HSE06 ΔSCF on r2SCAN geometries gives a N–Sn defect pair (N$_{\mathrm{i}}$–Sn$_{\mathrm{Hf}}$) in monoclinic hafnium(IV) oxide (P2$_1$/c) (charge +1, atom: Sn with 7 O at 2.02 to 2.38 Å, part of the defect) (remark: such values missed their lab check, which had only other elements) a ΔE$_B$(Sn 3d) relative to Sn_Hf (q = 0) of 0.45 eV. PBEsol ΔSCF on r2SCAN geometries gives a vacancy–In defect pair (v$_{\mathrm{O}}$–In$_{\mathrm{Sn}}$) in alpha-tin(II) oxide (charge -1, atom: Sn with 3 O at 2.24 to 2.29 Å, 2.1 Å from the defect) (remark: such values missed their lab check, which had only other elements; less sure, as charge may have moved towards the hole) a Sn 3d XPS chemical shift relative to the defect-free host of -0.65 eV.